compound, system, method, remark, log10 of the uptake selectivity for W(110) over SiO₂ (ratio of rates) at 150 °C, log10 of the uptake selectivity for W(110) over SiO₂ (ratio of rates) at 250 °C
clean (110) surface of tungsten in comparison with amorphous SiO₂ bearing 4.1 OH per square nanometer, "initial uptake of tetraisopropoxohafnium after the inhibitor bis(dimethylamino)dimethylsilane (100 Pa; a layer with a one-molecule gap in each cell wherever it stays), precursor gas at 10 Pa", transition-state theory on rev-vdW-DF2//r2SCAN+rVV10 (no better than guessing on published processes), "this method missed its lab check on sticking probabilities; first steps on ideal surfaces, not a film's selectivity; one patch of a glass that a learned potential made; the slab has a lower form; this approach missed its lab check on selectivity; uptake on SiO2 may be too high; uptake on W(110) may be too high", 0.2, 1.4